Calculated properties

Task: estimate the DFT-r2SCAN result for Br at the Σ3 (112)[1-10] symmetric tilt grain boundary in bcc Mo (substituting for Mo 1.4 Å from the boundary plane, one solute atom per 0.73 nm²) (remark: this method missed its lab check).
Answer: segregation energy from a substitutional site in bulk Mo (negative if bound) -0.56 eV